Simulation summary

Q: What does B2GP-PLYP-D3(BJ)//ωB97X-D3(BJ) give for the gas-phase dissociative ionization e⁻ + Mn(iPr-amd) → Mn⁺ + iPr-amd + 2 e⁻ (iPr-amd: N,N'-diisopropylacetamidinato) (remark: not checked against measurements)?
A: The reaction threshold energy from thermochemistry at 0 K is 10.20 eV.

Task: estimate the CCSD(T)//ωB97X-D3(BJ) result for the electron-induced loss of a singly charged fluorine cation from gas-phase CF3CH2CHF2 leaving neutral CF3CH2CHF and 2 free electrons (parent molecule: 1,1,1,3,3-pentafluoropropane).
Answer: reaction threshold energy from thermochemistry at 0 K 22.42 eV

Q: What does CCSD(T)//ωB97X-D3(BJ) give for the gas-phase dissociative electron attachment e⁻ + ScMe3 → ScMe2⁻ + CH3 (remark: not checked against measurements; spin-contaminated)?
A: The reaction threshold energy from thermochemistry at 0 K is 2.08 eV.

Q: What does PBE0-D3(BJ)//ωB97X-D3(BJ) give for the gas-phase EI fragmentation TaH3 + e⁻ → [TaH2]⁺ + H + 2e⁻ (remark: not checked against measurements)?
A: The reaction threshold energy from thermochemistry at 0 K is 10.52 eV.